First-principles data

According to SevenNet-l3i5 (machine-learned potential), Sb substituting for Se (next to 3 Cd and 1 Mg) in MgCd6ZnSe8 [I-4m2] (1 in 16) (remark: doubtful) has a substitution energy of 1.85 eV.
At the TM level, the (101) surface plane of Ta4NbW [P4/mmm, #123] (film thickness 9.3 Å) (remark: doubtful: it includes the strain energy of another functional's geometry) shows a surface energy of 3.29 J/m².
According to HSEsol, the (100) surface of CaRuBN [P4/nmm] (7.1 Å film) has a density of states within about 0.2 eV of the Fermi level of 0.319 states/eV per atom.
According to LDA, a neutral iron antisite on the cobalt site (FeCo) in ZrFeCo4 [F-43m, #216] (24-atom simulation cell) has a density of states within about 0.4 eV of the Fermi level of 1.307 states/eV per atom, a spin polarisation near the Fermi level of -56.52 %, a net spin moment of the cell of 29.5 μB and a largest spin moment on one atom of 2.808 μB.
According to SCAN, ordered Ta0.5Nb0.5Te4 [P422, #89] has a volume of 29.7 Å³ per atom.
According to PBEsol, the (010) surface of MnPt2Zn8 [Immm] (7.0 Å film) (remark: not the ground state) has a surface energy of 1.07 J/m².
At the WC level, the (010) surface plane of MgCd2S3 [Cmc2_1, #36] (film thickness 10.6 Å) shows an electron affinity of 3.90 eV.
According to HLE16, a neutral strontium vacancy (VSr) in Sr3Ca3As4P2 [P-62m, #189] (36-atom simulation cell) (remark: doubtful: the moment doesn't fit the electron count, so bands are partly filled on this k-mesh) has a net spin moment of the cell of 1.493 μB and a largest spin moment on one atom of 0.164 μB.
At the r2SCAN level, a neutral nickel vacancy (VNi) (next to 3 Ge, 5 Ni, 3 Ru and 3 Si) in Ru2Ni5Ge2Si2 [P3m1, #156] (33-atom simulation cell) shows a mean outward shift of the defect site's first shell of neighbours of -0.035 Å and a largest shift of a host atom of 0.233 Å.
At the PBEsol level, the (010) surface plane of GeSiC [Cm, #8] (film thickness 5.0 Å) shows a density of states within about 0.2 eV of the Fermi level of 0.409 states/eV per atom.
According to PET-OMat-S (machine-learned potential), a neutral germanium antisite on the niobium site (GeNb) in NbPtGe [P-6m2, #187] (36-atom cell, μi = μi(pure element)) has a formation energy of 1.12 eV.
According to PBEsol, the (101) surface plane of Nb5WMn4 [P4/mmm, #123] (film thickness 6.0 Å) (remark: doubtful: the cells may be in different spin or electronic states, so their differences needn't come from the stated change) has a work function of 4.09 eV.
At the BEEF-vdW level, a (100)-cut slab of TiRhSi (thickness ≈ 12 Å, Ta substituted for the outermost Ti) shows a calculated band gap of 0.00 eV.
According to PBEsol, the (10-10) surface plane of MgHfAs2 [R-3m, #166] (film thickness 4.4 Å) has a mean distance to the nearest neighbour of 2.574 Å, a distance between the film's outermost nuclei of 4.475 Å and a shortest distance between two atoms of 2.540 Å.
According to r2SCAN, the (11-20) surface of IrCo2NiGa4 [R-3m] (6.2 Å film) has a calculated band gap of 0.00 eV.
According to r²SCAN+D4, a neutral phosphorus vacancy (VP) in InGa3PAs3 [Pmm2, #25] (32-atom simulation cell) has a net spin moment of the cell of 0.944 μB and a largest spin moment on one atom of 0.110 μB.